Computed values

| formula | system | functional | remark | initial-state contribution to the O 1s binding energy shift from the average over O atoms in the defect-free film [eV] | initial-state contribution to the O 1s binding energy shift, referenced to the same atom with no defect present [eV] |
|---|---|---|---|---|---|
| amorphous Ga-Zn mixed oxide with a molar Ga-to-Zn ratio of 5:1 | O atom (bonded to 3 Ga; 1.56 Å from the defect) at interstitial H (charge +1; as a hydroxyl; nearest metals Ga at 2.4 Å, Zn at 2.5 Å, Zn at 2.5 Å, Ga at 2.6 Å and Ga at 2.8 Å) | r2SCAN | not checked against measurements; a learned potential made the glass; without the cell's charged background, about 0.2 eV higher per unit of positive charge; with the core hole its sign may differ | 0.28 | 0.37 |
| amorphous phase of In-Ga-Zn-O with 3:1:1 cation stoichiometry | O atom (bonded to 3 In and 1 Zn; 2.70 Å from the defect) at interstitial H (charge +1; as a hydroxyl; nearest metals In at 2.6 Å, Ga at 2.7 Å, In at 2.7 Å, In at 2.8 Å and In at 2.8 Å) | r2SCAN | not checked against measurements; a learned potential made the glass; without the cell's charged background, about 0.2 eV higher per unit of positive charge; with the core hole its sign may differ | 0.29 | 0.13 |
| amorphous phase of In-Ga-Zn-O with 3:2:1 cation stoichiometry | O atom (bonded to 3 Ga; 3.90 Å from the defect) at interstitial H (charge +1; as a hydroxyl; nearest metals Ga at 2.4 Å, Zn at 2.7 Å, In at 2.7 Å, Ga at 2.8 Å and In at 3.2 Å) | r2SCAN | not checked against measurements; a learned potential made the glass; without the cell's charged background, about 0.2 eV higher per unit of positive charge; with the core hole its sign may differ | 0.29 | -0.03 |